Calculated properties

gaseous InMe2(NiPr2), name: (diisopropylamido)dimethylindium by ωB97M-V//ωB97X-D3(BJ) → ΔE_relax (cation, neutral geometry → cation geometry) -0.61 eV
gaseous InMe2(CF3), name: dimethyl(trifluoromethyl)indium by ωB97M-V//ωB97X-D3(BJ) → ΔE_relax (cation, neutral geometry → cation geometry) -1.38 eV, anion energy change on optimisation from the neutral molecule's geometry -0.79 eV
gaseous VCl3(NMe2), name: trichloro(dimethylamido)vanadium by ωB97M-V//ωB97X-D3(BJ) (remark: spin-contaminated) → ΔE_relax (cation, neutral geometry → cation geometry) -0.26 eV
gaseous ZnFI, name: fluoroiodozinc by ωB97M-V//ωB97X-D3(BJ) → ΔE_relax (cation, neutral geometry → cation geometry) -0.10 eV, anion energy change on optimisation from the neutral molecule's geometry -0.83 eV
gaseous SnH3(vinyl), name: trihydrido(vinyl)tin by ωB97M-V//ωB97X-D3(BJ) → cation relaxation energy (E_rearranged − E_neutral geometry) -2.50 eV
gaseous TiCl3(OH), name: trichloro(hydroxo)titanium by ωB97M-V//ωB97X-D3(BJ) → ΔE_relax (cation, neutral geometry → cation geometry) -0.61 eV, anion energy change on optimisation from the neutral molecule's geometry -0.66 eV
gaseous P(OEt), name: ethoxophosphorus by ωB97M-V//ωB97X-D3(BJ) → ΔE_relax (cation, neutral geometry → cation geometry) -0.40 eV, anion energy change on optimisation from the neutral molecule's geometry -0.13 eV
gaseous Al(AsH3), name: (arsine)aluminium by ωB97M-V//ωB97X-D3(BJ) → ΔE_relax (cation, neutral geometry → cation geometry) -0.14 eV, anion energy change on optimisation from the neutral molecule's geometry -0.09 eV
gaseous GeH2(OMe2), name: (dimethyl ether)dihydridogermanium by ωB97M-V//ωB97X-D3(BJ) → ΔE_relax (cation, neutral geometry → cation geometry) -0.75 eV
gaseous AlMe(vinyl), name: methyl(vinyl)aluminium by ωB97M-V//ωB97X-D3(BJ) → ΔE_relax (cation, neutral geometry → cation geometry) -0.89 eV, anion energy change on optimisation from the neutral molecule's geometry -0.35 eV
gaseous TiCl(OH), name: chloro(hydroxo)titanium by ωB97M-V//ωB97X-D3(BJ) → ΔE_relax (cation, neutral geometry → cation geometry) -0.27 eV, anion energy change on optimisation from the neutral molecule's geometry -0.03 eV
gaseous CClBr3, name: tribromochloromethane by ωB97M-V//ωB97X-D3(BJ) (remark: the ion is at best metastable) → cation relaxation energy (E_rearranged − E_neutral geometry) -0.35 eV
gaseous GeMe3(OMe), name: methoxytrimethylgermane by ωB97M-V//ωB97X-D3(BJ) → ΔE_relax (cation, neutral geometry → cation geometry) -0.46 eV
gaseous [InF3]2, name: indium trifluoride dimer by ωB97M-V//ωB97X-D3(BJ) → cation relaxation energy (E_rearranged − E_neutral geometry) -2.19 eV, anion relaxation energy, E(rearranged minimum) − E(neutral geometry) -1.29 eV
gaseous Ir(hfac)(cod), name: (1,5-cyclooctadiene)(hexafluoroacetylacetonato)iridium by ωB97M-V//ωB97X-D3(BJ) → ΔE_relax (cation, neutral geometry → cation geometry) -0.16 eV, anion energy change on optimisation from the neutral molecule's geometry -0.37 eV
gaseous GeH2(NMe2), name: (dimethylamido)dihydridogermanium by ωB97M-V//ωB97X-D3(BJ) → ΔE_relax (cation, neutral geometry → cation geometry) -0.89 eV, anion energy change on optimisation from the neutral molecule's geometry -0.72 eV
gaseous BH(OiPr), name: hydrido(isopropoxo)boron by ωB97M-V//ωB97X-D3(BJ) → ΔE_relax (cation, neutral geometry → cation geometry) -1.74 eV
gaseous Ni(O2CH), name: (formato)nickel by ωB97M-V//ωB97X-D3(BJ) → ΔE_relax (cation, neutral geometry → cation geometry) -0.17 eV
gaseous SiHMe(OEt)2, name: diethoxy(methyl)silane (DEMS) by ωB97M-V//ωB97X-D3(BJ) → ΔE_relax (cation, neutral geometry → cation geometry) -0.68 eV
gaseous Rh(NH2)(OAc)2, name: bis(acetato)(amido)rhodium by ωB97M-V//ωB97X-D3(BJ) → ΔE_relax (cation, neutral geometry → cation geometry) -0.65 eV, anion relaxation energy, E(rearranged minimum) − E(neutral geometry) -1.10 eV
gaseous SbHF, name: fluorohydridoantimony by ωB97M-V//ωB97X-D3(BJ) → ΔE_relax (cation, neutral geometry → cation geometry) -0.06 eV, anion energy change on optimisation from the neutral molecule's geometry -0.08 eV
gaseous Au(C2H4), name: (ethylene)gold by ωB97M-V//ωB97X-D3(BJ) → ΔE_relax (cation, neutral geometry → cation geometry) -0.24 eV, energy change of the anion on relaxation from the neutral geometry (anion consists of weakly bound fragments) -0.94 eV
gaseous CClBr2, name: dibromochloromethyl radical by ωB97M-V//ωB97X-D3(BJ) → ΔE_relax (cation, neutral geometry → cation geometry) -0.41 eV, anion energy change on optimisation from the neutral molecule's geometry -1.16 eV
gaseous c-C5H10, name: cyclopentane by ωB97M-V//ωB97X-D3(BJ) → ΔE_relax (cation, neutral geometry → cation geometry) -0.86 eV
gaseous SiF2(SH), name: difluoro(sulfanyl)silicon by ωB97M-V//ωB97X-D3(BJ) → ΔE_relax (cation, neutral geometry → cation geometry) -1.33 eV, anion energy change on optimisation from the neutral molecule's geometry -0.82 eV
gaseous AlHEt2, name: diethylhydridoaluminium by ωB97M-V//ωB97X-D3(BJ) → ΔE_relax (cation, neutral geometry → cation geometry) -0.71 eV
gaseous BiPh3, name: triphenylbismuth by ωB97M-V//ωB97X-D3(BJ) → ΔE_relax (cation, neutral geometry → cation geometry) -0.49 eV
gaseous WCp(CO)(NO), name: carbonyl(cyclopentadienyl)(nitrosyl)tungsten by ωB97M-V//ωB97X-D3(BJ) (remark: a ground state's spin is unsure) → ΔE_relax (cation, neutral geometry → cation geometry) -0.20 eV, anion energy change on optimisation from the neutral molecule's geometry -0.26 eV
gaseous IrH(CO)3, name: tricarbonylhydridoiridium by ωB97M-V//ωB97X-D3(BJ) → ΔE_relax (cation, neutral geometry → cation geometry) -0.21 eV, anion energy change on optimisation from the neutral molecule's geometry -0.13 eV
gaseous Ge(dmamp), name: (1-dimethylamino-2-methyl-2-propoxo)germanium by ωB97M-V//ωB97X-D3(BJ) → ΔE_relax (cation, neutral geometry → cation geometry) -0.26 eV
gaseous AlMe2Ph, name: dimethyl(phenyl)aluminium by ωB97M-V//ωB97X-D3(BJ) → ΔE_relax (cation, neutral geometry → cation geometry) -0.37 eV
gaseous W(CO)4(OH2), name: aquatetracarbonyltungsten by ωB97M-V//ωB97X-D3(BJ) → ΔE_relax (cation, neutral geometry → cation geometry) -0.25 eV, anion energy change on optimisation from the neutral molecule's geometry -0.41 eV